DFT results

PBEsol ΔSCF on r2SCAN geometries run on α-quartz SiO2 (space group P3_221), Si vacancy, charge 0, atom: O with 2 Si at 1.59 Å, 2.5 Å from the defect (remark: such values missed their lab check) finished: O 1s core-level binding energy shift from the defect-free crystal = -0.23 eV
transition-state theory on rev-vdW-DF2//r2SCAN+rVV10 run on bare Mo(110), MoCl5 adsorbed on a full inhibitor layer of acetylacetone (enol) (bound by Hacac → C5H7O2* + ½ H2; 3.3 per nm²), less one molecule per cell,, 1.54 nm² cell, gas at 10 Pa (remark: not checked against measurements; with estimated vibrations) finished: log10(equilibrium coverage) of the molecularly adsorbed species at 400 °C, as a fraction of sites and with reactions neglected = 0.0
HSE06 ΔSCF on r2SCAN+rVV10 geometries run on hydroxylated α-Al2O3(0001) surface with 15.3 bridging OH groups per nm², C atom (in C2H6Al; bonded to 3 H and Al; one of 2 alike) of the adsorbed product of the step O-SiMe3* + AlMe3 → O-AlMe2* + SiMe4 (earlier: SiMe3(NMe2) binds at O-H and loses NMe2 as HNMe2), coverage = 0.73/nm2 (remark: its lab check passed, but had no case like this; the product may have lower forms) finished: EB(C 1s) (adsorbate-free surface E_vac = 0, calibrated to one experimental line) = 287.63 eV
PBEsol on r2SCAN+rVV10 geometries run on 180° domain wall on the (21-30) plane in wurtzite Al0.796Sc0.204N, stepped IDB* (a kink each 2½ cells), propagating through movement of those kinks, one randomly drawn configuration (216 sites) (remark: not checked against measurements) finished: domain-wall energy = 215 mJ/m²